DFT results

A neutral indium antisite on the silver site (In_Ag) (next to 12 Ag) in Ag5Au3In4 (P3m1) (periodic cell with 48 atoms) was studied in r2SCAN, where its density of electronic states g(E) within roughly 0.4 eV on either side of the Fermi level equals 0.305 states/eV per atom.
Cd4S3Se (Pmmm) was studied in LDA, where its density of electronic states g(E) within roughly 0.4 eV on either side of the Fermi level equals 0.278 states/eV per atom.
Within PBEsol, a neutral vacant gallium site (Va_Ga) (8-fold site) in Ca3Cu2Ga9 (C2/m) (periodic cell with 28 atoms) is found to have a density of electronic states g(E) within roughly 0.4 eV on either side of the Fermi level of 0.326 states/eV per atom.
GaRuSc (P-62m) was studied in PBEsol, where its density of electronic states g(E) within roughly 0.4 eV on either side of the Fermi level equals 0.540 states/eV per atom.
Within rev-vdW-DF2, a neutral La-on-Ir antisite in LaIrZn (Pnma) (24-atom cell) is found to have a density of electronic states g(E) within roughly 0.4 eV on either side of the Fermi level of 0.587 states/eV per atom.
Within r2SCAN+SOC, a neutral native titanium interstitial (Ti_i) in Ba2O5Ti2 (P4/mmm) (periodic cell with 36 atoms) is found to have a density of electronic states g(E) within roughly 0.4 eV on either side of the Fermi level of 0.386 states/eV per atom.
Pb substituting for Ag in Pt3Ag (I4/mmm) (20% Pb) was studied in LDA (VWN), where its density of electronic states g(E) within roughly 0.4 eV on either side of the Fermi level equals 1.099 states/eV per atom.
CaPd6Ta (P4/mmm) was studied in r2SCAN+SOC (remark: doubtful), where its density of electronic states g(E) within roughly 0.4 eV on either side of the Fermi level equals 0.255 states/eV per atom.